Computed values

crystal; space group; case; theory; remark; result
InGaZnO4 (amorphous); -; "O atom (bonded to 2 In and 1 Ga; 3.11 Å from the defect) at an O vacancy holding one H (charge +1; as H on metal; the missing O was bonded to 1 In, 1 Ga and 2 Zn; nearest metals Ga at 2.0 Å, Zn at 2.2 Å, Zn at 2.4 Å, In at 3.0 Å and Ga at 3.1 Å)"; r2SCAN meta-GGA; "not checked against measurements; a learned potential made the glass; without the cell's charged background, about 0.2 eV higher per unit of positive charge; with the core hole its sign may differ"; "initial-state O 1s core-level shift (CLS) from the mean O binding energy in the defect-free film -0.25 eV; ΔE_B(O 1s, initial state) with respect to the same site in the defect-free cell 0.01 eV"
Cu(vtms) adsorbed on Cu(111); -; vtms: vinyltrimethylsilane, SiC5H12; RPBE//rev-vdW-DF2; the same calculation in rev-vdW-DF2 missed its lab check; ΔE_form (ref. Cu(s), CH4(g), SiH4(g), H2(g)) 3.86 eV
ordered Hf0.5Zr0.5O2; No. 7; oxygen divacancy (V_O–V_O), polar orthorhombic polymorph, Hf/Zr ordered on alternate (001) planes, net charge +2, on O sites with coordination shells [2 Hf at 2.04–2.13 Å + 1 Zr at 2.17 Å] and [2 Hf at 2.12–2.24 Å + 2 Zr at 2.15–2.26 Å]; r2SCAN meta-GGA; such values missed their lab check, which had only other elements; "Zr 3d binding energy shift relative to defect-free bulk in the initial-state approximation (single atom 2.9 Å from the defect centre) 0.21 eV; Zr 3d binding energy shift relative to defect-free bulk in the initial-state approximation (single atom 3.7 Å from the defect centre) -0.39 eV; Zr 3d binding energy shift relative to defect-free bulk in the initial-state approximation (single atom 3.9 Å from the defect centre) 0.27 eV; Zr 3d binding energy shift relative to defect-free bulk in the initial-state approximation (single atom 5.8 Å from the defect centre) 0.48 eV"
4H-SiC; -; tantalum-on-silicon substitution (Ta_Si), 1×10²⁰ cm⁻³ defects of charge +1 on quasi-cubic Si sites of the 4H lattice, at 300 K within the RTA, ignoring scattering by free carriers; PBEsol (partly with r2SCAN force constants) + T-matrix and Boltzmann transport; "the same calculation in r2SCAN missed its lab check on dopants that give free carriers; the defect's scattering is probably a little low; from a small supercell, whose images affect the defect strongly"; "frequency up to which the spectral thermal conductivity integrates to 50% of κ_lat 5.6 THz; Λ_ph at 50% cumulative κ_ph 94 nm"
alpha-AlF3 (01-12), 6-fold coordinated site; -; ligand transfer F* + BCl3 → Cl* + BFCl2, which hands Cl to a top Al atom (originally bonded to 6 F), lateral cell area of 1.92 nm²; transition-state theory on rev-vdW-DF2//r2SCAN+rVV10; "r2SCAN+rVV10 missed its lab check on barriers; a lower path may exist"; "log10 of the rate per empty site in s⁻¹ for gas-phase reactant at 1 Torr crossing the barrier at 150 °C -0.3; log10 of the rate per empty site in s⁻¹ for gas-phase reactant at 1 Torr crossing the barrier at 250 °C -0.2; log10 of the rate per empty site in s⁻¹ for gas-phase reactant at 1 Torr crossing the barrier at 350 °C -0.1"
atomic Cu adsorbed on Al-terminated θ-CuAl2(001) precovered with 10.9 Al per nm²; -; simulation cell of 1.46 nm² in the surface plane; r2SCAN+rVV10//rev-vdW-DF2; the same calculation in rev-vdW-DF2 missed its lab check on clean surfaces; formation energy relative to Cu(s) -0.57 eV
a Si dangling bond (backed by three Si) near the interface of Al2O3 on Si(001); -; 0.5 Å into the Si from interface 2, the lower (001) face of Si against Al2O3, total charge 0, reaction: Si• + H2O → Si-OH + H; HSE06 hybrid DFT; "one path at one site in one model; the released atom ends up bonded, not free; an end point may not be fully relaxed; the path dips below its start; not checked against measurements"; initial-state energy on the reaction path, measured from the bare neutral dangling bond and isolated H2O 0.01 eV
TiAl; P4/mmm; C migration by the interstitial mechanism, in the fastest direction, within the (001) plane, under 1 bar each of CH4 and H2, as if the solution stayed dilute and no compound formed; PBEsol + harmonic transition-state theory on rescaled r2SCAN geometries and vibrations; "not checked against measurements; run without spin, though r2SCAN would give the crystal moments; reaching this path from the most stable site may cost more; beyond the dilute limit, so only a formal value"; "log₁₀[Φ/(atoms m⁻¹ s⁻¹)] at 100 °C -8.0; log₁₀[Φ/(atoms m⁻¹ s⁻¹)] at 400 °C 8.0; log₁₀[Φ/(atoms m⁻¹ s⁻¹)] at 800 °C 15.8"